First-principles data

Compound	Symmetry	System	Theory	Remark	Result
Au2Cd3	#166	-	r²SCAN	-	formation enthalpy -0.16 eV per atom
CuZn3InS5	#1	-	an optimally tuned hybrid with spin-orbit coupling	-	calculated band gap 2.56 eV
ZrPdSi	#62	(101) surface plane	r²SCAN	-	surface energy per unit area 2.20 J m⁻²
MgCdGe2P4	I-4	carriers: electrons	HSE06 with spin-orbit coupling where it matters, at 300 K	-	HSE06 electron DOS mass 0.74 m0
HfGe	Cmcm	-	r²SCAN	-	compression modulus 136 GPa
Rh7ReSe36Cl24	#1	-	r2SCAN+rVV10	-	formation enthalpy -0.46 eV per atom
FeGaSn	#107	-	r²SCAN	-	magnetic moment 0.00 μB/atom
AgPd3S4	#84	-	r2SCAN+rVV10	-	volume per atom 18.1 Å3/atom
Y5Hf3N8	#166	(01-12) surface plane	r²SCAN	-	adsorption energy of the undissociated H2 molecule with the r²SCAN meta-GGA -0.11 eV
Ba3RuO7	#127	-	a learned potential, harmonic, on a structure that the potential relaxed and DFT didn't	-	minimum optical mode frequency at Γ from a machine-learning force field (MLFF, imaginary modes negative) -143 cm-1; ω_max(Γ) (MLIP, no LO-TO splitting) 715 cm-1; lowest cell-doubling zone-boundary phonon frequency (MLIP, imaginary modes shown as negative) -134 cm-1; largest imaginary phonon frequency from a machine-learning potential (given as negative, 0 if none) -143 cm-1; upper limit of the phonon spectrum predicted by an ML potential 715 cm-1
Sr2PdIn3	Cm	-	r²SCAN	-	crystal density 6.26 g/cm³; decomposition energy ΔE_d (compound minus competing phases) 23 meV atom⁻¹; atomisation energy per atom 3.13 eV per atom; density of states at the Fermi level 0.31 per eV per atom
NaMg30AlO32	#123	(001) surface plane	r²SCAN	may be polar	surface energy per unit area 1.16 J m⁻²
Ni15PdAl4	#123	(115) surface plane	r²SCAN	on (115), O next to Al and Ni, H to Ni	E_ads(dissociated H2O, adjacent fragments, r2SCAN) -1.67 eV
Y5SnSe4	#87	-	r2SCAN+rVV10	-	crystal density 5.85 g/cm³; decomposition energy ΔE_d (compound minus competing phases) 2 meV atom⁻¹; atomisation energy per atom 5.44 eV per atom; density of states at the Fermi level 0.39 per eV per atom
Ba3Lu4O9	#155	(02-27) surface plane	r²SCAN	-	surface energy per unit area 1.06 J m⁻²
ZrNi4Au	#216	-	r²SCAN	-	compression modulus 202 GPa
GeO (germanium monoxide)	#19	-	HSE06	-	volume per atom 15.8 Å3/atom
SrSc2Pt3	P4/mmm	(001) surface	r²SCAN	-	surface energy per unit area 0.77 J m⁻²
CaPd2Au3	#191	(20-21) surface plane	r²SCAN	-	surface energy per unit area 1.11 J m⁻²
TlPaO3	Pm-3m	(310) surface	r²SCAN	-	surface energy per unit area 0.90 J m⁻²
Cs2Ba2(CO3)3	I213	-	r²SCAN	-	formation enthalpy -2.24 eV per atom
Mg2HgTe3	#9	-	derived from HSE06, and from the study of doping limits (r2SCAN+rVV10, against HSE06's band edges)	-	separation of the n-type and p-type Fermi-level pinning energies 1.53 eV
alpha-SrSiO3	C2/c	neutral O vacancy	r²SCAN	-	change in total cell magnetization due to one vacancy 0.00 μB
Bi2NiO6	P42/mnm	-	r2SCAN+rVV10	-	maximum on-site magnetic moment 1.57 μB; magnetic polarization J 0.00 T; energetic preference for ferromagnetism over the lowest-lying alternative ordering -17 meV per magnetic atom